[r2SCAN meta-GGA] ScZrSe (No. 63): V/N = 21.9 Å3/atom
[r2SCAN+rVV10] UOCl4 (No. 87): V/N = 26.3 Å3/atom